Simulation summary

crystal  case  method  remark  total electron impact ionisation cross-section at 70 eV [Å²]  total electron impact ionisation cross-section at 100 eV [Å²]  total electron impact ionisation cross-section at 200 eV [Å²]  total electron impact ionisation cross-section at 500 eV [Å²]  total electron impact ionisation cross-section at 1000 eV [Å²]
gaseous Ru(acac)(CO)2  name: (acetylacetonato)dicarbonylruthenium  binary-encounter-Bethe (BEB) theory on G0W0 levels//ωB97X-D3(BJ)  not checked against measurements  27.8  27.7  22.9  13.9  8.51
gaseous GaH2(NMe2)  name: (dimethylamido)dihydridogallium  binary-encounter-Bethe (BEB) theory on G0W0 levels//ωB97X-D3(BJ)  not checked against measurements  12.5  12.2  9.85  6.00  3.74
gaseous PI2  name: phosphorus diiodide  binary-encounter-Bethe (BEB) theory on G0W0 levels//ωB97X-D3(BJ)  not checked against measurements  14.8  13.4  9.56  5.18  3.03
gaseous VCl3(NHMe)  name: trichloro(methylamido)vanadium  binary-encounter-Bethe (BEB) theory on G0W0 levels//ωB97X-D3(BJ)  not checked against measurements  19.2  18.7  14.8  8.69  5.26
gaseous S(OEt)2  name: diethoxosulfur  binary-encounter-Bethe (BEB) theory on Hartree-Fock orbitals with an ωB97M-V threshold  not checked against measurements  16.4  16.3  13.2  7.88  4.81
gaseous Cu(acac)(CO)  name: (acetylacetonato)(carbonyl)copper  binary-encounter-Bethe (BEB) theory on G0W0 levels//ωB97X-D3(BJ)  not checked against measurements  21.7  22.1  19.0  12.1  7.65
gaseous AlMe2(StBu)  name: (tert-butanethiolato)dimethylaluminium  binary-encounter-Bethe (BEB) theory on G0W0 levels//ωB97X-D3(BJ)  not checked against measurements  25.8  24.5  18.8  10.7  6.41
gaseous Ti(OMe)4(SMe2)  name: (dimethyl sulfide)tetramethoxotitanium  binary-encounter-Bethe (BEB) theory on Hartree-Fock orbitals with an ωB97M-V threshold  not checked against measurements  29.3  29.1  23.8  14.3  8.76
gaseous ZrCl3(StBu)  name: (tert-butanethiolato)trichlorozirconium  binary-encounter-Bethe (BEB) theory on G0W0 levels//ωB97X-D3(BJ)  not checked against measurements  29.8  28.5  22.1  12.7  7.61
gaseous HNMe2  name: dimethylamine  binary-encounter-Bethe (BEB) theory on G0W0 levels//ωB97X-D3(BJ)  not checked against measurements  8.84  8.63  6.86  4.03  2.44
gaseous CH2FCH2  name: 2-fluoroethyl radical  binary-encounter-Bethe (BEB) theory on G0W0 levels//ωB97X-D3(BJ)  not checked against measurements  6.35  6.43  5.39  3.31  2.05
gaseous TiFCl  name: chlorofluorotitanium  binary-encounter-Bethe (BEB) theory on G0W0 levels//ωB97X-D3(BJ)  not checked against measurements  8.51  8.43  6.95  4.24  2.62
gaseous Mg(OH)(OiPr)  name: hydroxo(isopropoxo)magnesium  binary-encounter-Bethe (BEB) theory on G0W0 levels//ωB97X-D3(BJ)  not checked against measurements  15.6  15.2  12.2  7.23  4.40
gaseous Ga(OH)  name: hydroxogallium  binary-encounter-Bethe (BEB) theory on G0W0 levels//ωB97X-D3(BJ)  not checked against measurements  5.43  5.42  4.63  3.02  1.95
gaseous WO(NH2)  name: amidooxotungsten  binary-encounter-Bethe (BEB) theory on G0W0 levels//ωB97X-D3(BJ)  not checked against measurements  10.2  9.97  8.04  4.81  2.94
gaseous AsCl  name: arsenic monochloride  binary-encounter-Bethe (BEB) theory on G0W0 levels//ωB97X-D3(BJ)  not checked against measurements  7.61  7.06  5.22  2.89  1.71
gaseous VCl3(NHtBu)  name: (tert-butylamido)trichlorovanadium  binary-encounter-Bethe (BEB) theory on G0W0 levels//ωB97X-D3(BJ)  not checked against measurements  27.4  26.6  21.1  12.4  7.49
gaseous InEt2Cl  name: chlorodiethylindium  binary-encounter-Bethe (BEB) theory on G0W0 levels//ωB97X-D3(BJ)  not checked against measurements  20.5  19.8  15.6  9.22  5.61
gaseous BCl2(hmds)  name: (bis(trimethylsilyl)amino)dichloroborane  binary-encounter-Bethe (BEB) theory on Hartree-Fock orbitals with an ωB97M-V threshold  not checked against measurements  32.0  31.0  24.3  14.1  8.47